First-principles data

DFT-r2SCAN run on monoclinic ZnCo2O3(O2) [C2/m, no. 12], nonmagnetic calculation finished: calculated band gap = 1.45 eV
DFT-HSE06 run on KIrS2 [R-3m] finished: calculated band gap = 2.33 eV